Simulation summary

Task: estimate the HSE06 ΔSCF on r2SCAN+rVV10 geometries result for an N atom (in a molecule with no bond to the surface; bonded to 2 H and 2 C; donating 2 H bonds to O) of intact adsorbed HNMe2 on α-quartz SiO2(0001) with 9.7 geminal silanols per nm² (coverage 0.70 per nm²) (remark: its lab check passed, but had no case like this).
Answer: core-level N 1s binding energy (from the vacuum level of the adsorbate-free surface, calibrated to one measured line) 406.81 eV

Q: What does PBEsol ΔSCF on r2SCAN+rVV10 geometries give for a surface N atom (bonded to 2 Si; accepting an H bond from N; 1.8 Å below the adsorbate-free surface's top heavy atom) beside intact adsorbed BuNH2 on amorphous Si3N4 with 4.3 NH2 and 4.3 NH per nm² (coverage 0.86 per nm²) (remark: its lab check passed, but had no case like this; one small patch, and a learned potential made the glass; the surface is metastable, as it has a lower form; a bond of the surface opens)?
A: The core-level N 1s binding energy (from the vacuum level of the adsorbate-free surface, calibrated to one measured line) is 399.65 eV and the core-level N 1s binding-energy shift (relative to the substrate's own line) is -1.51 eV.